Y₃ScAl₄O₁₂ in Pm by r2SCAN meta-GGA -> elastic Debye temperature 760.8 K